1. O1 Sb2 Sr5 Te1 (P4/mmm): SevenNet-0 (machine-learned potential) elastic tensor component C44 6.15 GPa, Poisson's ratio (Hill) 0.342, isotropic aggregate VP 3.413 km/s, transverse sound velocity vt of the polycrystalline aggregate 1.674 km/s, Debye characteristic temperature from elastic data 174.7 K